As measured, ZnSe0.5Te0.5 (alloy, F-43m) has a band gap of 2.12 eV. When trigonal ordered ZnSe0.5Te0.5 (space group P3m1) is calculated with LAK, the calculated energy gap is 1.26 eV.